Computed values

tetragonal YZnSn2 intermetallic (P4/nmm), (100) surface, 4.3 Å thick; r2SCAN+SOC; work function 4.19 eV
orthorhombic yttrium platinum germanide YPt2Ge (Pnma), (110) surface, 7.6 Å thick; r2SCAN+SOC; work function 4.22 eV
GaAl3N3Sb (P3m1), sheet, 2 layers; HSE (remark: doubtful); work function 4.69 eV
tetragonal YGeS (P4/nmm), (101) surface, 10.3 Å thick; optB86b-vdW (remark: doubtful); work function 4.44 eV
tetragonal ordered Zr0.5Ti1.5Ge (I4mm), (100) surface, 3.7 Å thick; r²SCAN; work function 3.66 eV
monoclinic Na6MgSn2 intermetallic (C2/m), (001) surface, 9.2 Å thick; GGA-PBEsol; work function 2.82 eV
tetragonal hafnium aluminum carbide HfAlC2 (P4/mmm), (110) surface, 13.5 Å thick; HISS; work function 4.65 eV
tetragonal Ti4AgZn intermetallic (P4/mmm), (110) surface, 4.2 Å thick; r2SCAN+SOC; work function 4.11 eV
tetragonal Co3GaAl2 intermetallic (P4/mmm), (110) surface, 4.0 Å thick; TASK (remark: doubtful); work function 4.32 eV
monoclinic Sc6Ge2PTe3 (C2/m), (010) surface, 5.9 Å thick; r²SCAN; work function 4.03 eV
tetragonal barium palladium germanide BaPdGe3 (I4mm), (100) surface, 6.8 Å thick; GGA-PBEsol; work function 3.68 eV
trigonal cobalt platinum nickel silicide CoPt2Ni2Si4 (P3m1), (11-20) surface, 3.9 Å thick; GGA-PBEsol; work function 4.87 eV
tetragonal Nb4Mo intermetallic (I4/m), (110) surface, 5.1 Å thick; HSE; work function 3.86 eV
tantalum(IV) sulfide, As(S) center in a sheet, 1-in-24 replacement; r²SCAN; work function 5.23 eV
tetragonal barium scandium arsenide BaScAs (P4/nmm), (101) surface, 11.9 Å thick; GGA-PBEsol; work function 2.30 eV
tetragonal magnesium zirconium nitride MgZr3N4 (I4/mmm), (100) surface, 11.3 Å thick; HSE; work function 1.97 eV